Calculated properties

r2SCAN+rVV10 predicts that rhombohedral KNaHg2Br6 (potassium sodium mercury bromide) (R-3) has a formation energy of -1.03 eV per atom.

r2SCAN predicts that tetragonal CaCuZn6 intermetallic (P4/mmm) has an electrons per atom (filled shells, Cu 3d) of 9.8, a band centre from the Fermi level (filled shells, Cu 3d) of -3.39 eV, an electrons per atom (filled shells, Zn 3d) of 10 and a band centre from the Fermi level (filled shells, Zn 3d) of -7.43 eV.

HSE06 predicts that LaRhSb2 (P4/nmm) has a calculated band gap of 0.00 eV.

r2SCAN predicts that Ba2Pd4GeAs3 (P-4m2) has an interband ε2 (3 eV) of 5.2 and an interband ε2 (5 eV) of 7.0.